First-principles data

We ran r2SCAN+rVV10 on AgCdGaTe3 (Cm) and found that its magnetization M is 0.0 μB/atom. We ran PBEsol on the (20-21) surface of Re3B4 (#194) and found that its work function Φ is 5.0 eV.